- amorphous phase of In-Ga-Zn-O with 2:3:1 cation stoichiometry, 102 O atoms, no defects, quench #5: LAK on r2SCAN geometries (remark: such values missed their lab check; a learned potential made the glass) mean size of the quadrupole coupling C_Q of ¹⁷O (over all) 3.71 MHz, mean size of the quadrupole coupling C_Q of ¹⁷O (over the 59 bonded to 3 metals) 4.55 MHz, mean size of the quadrupole coupling C_Q of ¹⁷O (over the 41 bonded to 4 metals) 2.44 MHz